DFT results

With LAK, we obtain for RuRhFe2P4 (space group Pm, #6) (remark: doubtful: it includes the strain energy of another functional's geometry) an enthalpy of formation of -0.3 eV per atom.

With RPA@r2SCAN, we obtain for LaPb (space group Pm-3m, #221) an enthalpy of formation of -0.5 eV per atom.

With rSCAN, we obtain for Pd2Ni2GeTa (space group P4mm, #99) (remark: doubtful: it includes the strain energy of another functional's geometry) an enthalpy of formation of -0.2 eV per atom.

Calculations on zinc hexafluorozirconate (space group P-31c, #163) with r2SCAN yield an enthalpy of formation of -3.5 eV per atom.